{"compound": "Sc5GeTe5", "space_group": "C2/m", "method": "r2SCAN", "heat of formation [eV per atom]": -1.36}
{"compound": "ZrF4", "space_group": "Ccce", "system": "2D form, 2 layers thick", "method": "EV93", "calculated lowest direct band-gap energy E_dir [eV]": 5.809}
{"compound": "A15 AuNb3", "system": "vanadium-for-Nb substitution, 16.7% V substitution", "method": "LDA", "DOS within ~0.4 eV of EF [states/eV per atom]": 1.218, "spin polarization near the Fermi level [%]": 4.11, "net spin magnetic moment per cell [Bohr magnetons]": 1.154, "largest atomic spin magnetic moment [Bohr magnetons]": 0.644}
{"compound": "YLi2RbCl6(11-20) slab", "space_group": "R-3", "system": "film thickness 9.7 Å", "method": "rev-vdW-DF2", "calculated lowest direct band-gap energy E_dir [eV]": 4.396}